Computed values

Within r²SCAN+rVV10, Sr2InPbP [P21/m, #11] is found to have a states at Fermi level with spin-orbit coupling of 0.04 per eV per atom. ZrCu6In6 [Immm, #71] was studied in r²SCAN, where its unscreened plasma energy of free electrons equals 4.81 eV, its least unscreened plasma energy over polarisations equals 4.62 eV, its lowest plasmon equals 12.67 eV, its sunlight absorbed by an opaque piece equals 38 %, its daylight through a 10 nm film equals 16 % and its width of hyperbolic range equals 0.00 eV. K2LiCuCl6 [P21/c, #14] was studied in r²SCAN+rVV10, where its quadrupole coupling size (Li) equals 0.287 MHz, its highest NQR line (Li) equals 0.144 MHz, its field gradient Vzz (Cu) equals -18.1 ×10²¹ V/m², its field gradient's asymmetry (Cu) equals 0.01, its quadrupole coupling size (Cu) equals 96.4 MHz and its highest NQR line (Cu) equals 48.2 MHz. Within r²SCAN+U, RbKCoO3 [P21/m, #11] is found to have a volume of 16 Å³/atom.